Simulation summary

## tetragonal NiZnGa in No. 131
DFT-r2SCAN results
dNN(Ni–Ga): 2.44 Å
dNN(Ni–Zn): 2.44 Å

## tetragonal Rh2CdGa in No. 123
DFT-r2SCAN results
ε2 at 3 eV excluding the intraband (Drude) term: 11
ε2 at 5 eV excluding the intraband (Drude) term: 5.8

## triclinic C14H10ClN3O4 in No. 2
r2SCAN+rVV10 results
avg. Bader charge (C): 0.30 e
avg. Bader charge (H): 0.18 e
avg. Bader charge (O): -0.86 e
avg. Bader charge (N): -0.77 e
avg. Bader charge (Cl): -0.24 e

## tetragonal Ta2VMn in No. 123
DFT-r2SCAN results
dNN(Ta–Mn): 2.65 Å
dNN(Ta–V): 2.74 Å

## orthorhombic LaAg7Zn5 in No. 44
DFT-r2SCAN results
3d orbital population per Zn atom (occupied states): 10
occupied Zn 3d band center relative to the Fermi level: -7.64 eV

## tetragonal La3Nb2P2N4 in No. 139
DFT-r2SCAN results
5d orbital population per La atom (occupied states): 1.6
occupied La 5d band center relative to the Fermi level: -3.43 eV
4f orbital population per La atom (occupied states): 0.2
occupied La 4f band center relative to the Fermi level: -2.38 eV
4d orbital population per Nb atom (occupied states): 3.2
occupied Nb 4d band center relative to the Fermi level: -3.98 eV

## monoclinic C2H14N2O6P2 in No. 14
r2SCAN+rVV10 shifted to the HSE06 gap results
refractive index nb at 589 nm: 1.53
refractive index (589 nm, 10° from c): 1.56
refractive index at 589 nm nearly normal to the bc plane: 1.57

## tetragonal LiRuAs in No. 129
DFT-r2SCAN results
ρλ product along the least favorable axis: 242 ×10⁻¹⁶ Ω m²

## LaZrSb in P4/nmm
r2SCAN+rVV10 results
5d orbital population per La atom (occupied states): 2.3
occupied La 5d band center relative to the Fermi level: -1.92 eV
4f orbital population per La atom (occupied states): 0.1
occupied La 4f band center relative to the Fermi level: -1.63 eV
4d orbital population per Zr atom (occupied states): 3.1
occupied Zr 4d band center relative to the Fermi level: -1.38 eV

## rhombohedral Hf2VCo3 in No. 166
DFT-r2SCAN results
L* value: 81
CIELAB red-green coordinate a*: -2
b* value: -1
metric chroma C*ab: 2

## Sr3Cr(BO3)3 in R-3
DFT-HSE06 results
largest unsigned sphere-projected magnetic moment among chromium sites: 2.53 μB

## ZnO in P42/mnm
DFT-r2SCAN results
dNN(Zn–O): 1.94 Å